Within r²SCAN+rVV10, an isolated slab of 10 cation layers cleaved from bulk rutile TiO2 (P42/mnm) along the (100) plane (clean slab) (remark: not checked against measurements) is found to have a surface stress along the cell's 2.95 Å edge (positive if tensile) of 1.65 N/m, a surface stress perpendicular to the cell's 2.95 Å edge (positive if tensile) of -1.52 N/m and a magnitude of the shear surface stress along the cell's 2.95 Å edge of 0.06 N/m.